Calculated properties

- Ba₄SbBiO (I4mm, #107): vdW-DF-cx mh* (harmonic average over directions) 0.229 mₑ